## Y₃La (P-6m2, #187)
HSEsol results
calculated band gap E_g: 0.00 eV

## Rb3KSe2 (P-4m2)
WC results
cell volume per atom: 40.9 Å³/atom

## AlGaAg₂O₄ (Pmma, #51)
DFT (PBEsol) results
formation energy per atom: -1.65 eV per atom

## MgTe (R3m, #160), P = 0.5 GPa
LC-ωPBE results
calculated band gap E_g: 7.92 eV
experiment: MgTe (phase not stated) at ambient pressure: band gap = 3.5 eV (approximate)